Calculated properties

* MoMg2N2Cl in #187, point defect W_Mo, 1 of 4 replaced: SCAN (remark: doubtful) DOS within ~0.4 eV of EF 0.380 states/eV per atom